Computed values

compound  symmetry  theory  remark  result
orthorhombic Cu4STe5  Pmmn, orthorhombic  RPBE  on (100)  RPBE potential of zero charge U_PZC 0.19 V; Cdl (RPBE) 17.0 μF/cm²
hexagonal B8In2Zr5  P-6m2, hexagonal  PBEsol  -  enthalpy of formation -0.90 eV/atom
Na2Ir2O7  I41md  r2SCAN  -  compression modulus 144 GPa
triclinic O25P5Si6  P1, triclinic  r2SCAN  -  shear modulus of elasticity 64 GPa; elastic modulus 153 GPa
tetragonal AgGaMg2Se4  I-42m, tetragonal  HSE06  -  calculated Eg^dir 2.53 eV; calculated energy gap including spin-orbit interaction 2.45 eV
tetragonal GeMg2Se4  I-4, tetragonal  r²SCAN+rVV10  -  shear modulus of elasticity 18 GPa; elastic modulus 46 GPa
monoclinic N2OZr2  C2/m, monoclinic  r2SCAN  -  high-frequency dielectric constant ε∞ (r2SCAN) 7.59
trigonal C4MgOSi4  P3m1, trigonal  r²SCAN+rVV10  -  shear modulus of elasticity 178 GPa; elastic modulus 417 GPa
monoclinic BGaO3  C2/c, monoclinic  HSE06  -  calculated Eg^dir 5.74 eV
monoclinic Bi2O11Y4  C2, monoclinic  HSE06  -  calculated electronic band gap 2.26 eV
cubic GaRhTa6  Pm-3, cubic  r2SCAN  -  enthalpy of formation -0.25 eV/atom
tetragonal Ba2La5NaSi6Zn18  P4/mmm, tetragonal  r²SCAN+rVV10  -  enthalpy of formation -0.39 eV/atom
Cu2Mg10Zn13Te24  Pm  r2SCAN  -  enthalpy of formation -0.71 eV/atom
La3SnN  R-3m  r2SCAN  the magnetic order is undecided  magnetization M 0.09 μ_B/atom
orthorhombic Al3CsIr4Pt4Sc7Te2  Pmmm, orthorhombic  r2SCAN  -  surface energy of the most stable facet and termination 0.25 J m-2; work function Φ for the most stable facet and termination 0.79 eV
LaSbTe  P4/nmm  r²SCAN+rVV10  -  crystal density 6.92 g/cm³; formation energy with respect to competing phases -91 meV/atom; cohesive energy (E_coh) 4.67 eV/atom; total DOS at the Fermi energy 0.23 per eV per atom